DFT results

According to r2SCAN on HSE06 geometries, Ga-site Os in hexagonal GaN (charge 0, spin 1/2, about Cs symmetry, nucleus: Ga with 4 N at 1.93 to 1.95 Å, 3.13 Å from the atom with the most spin, mean of 2 alike) (remark: the isotropic part lacks core polarization; in a test radical the isotropic part was over 25% off the all-electron value) has an isotropic ⁶⁹Ga hyperfine coupling a of -54.3 MHz and an axial ⁶⁹Ga hyperfine coupling b (A∥ = a + 2b) of 3.67 MHz.